Computed values

PBEsol run on ZnAl2SnO6 (R3) finished: calculated minimum direct band gap = 2.606 eV
DD-PBE0 run on Sc2GeO4 (No. 227), pressure: 12 GPa finished: calculated minimum direct band gap = 3.430 eV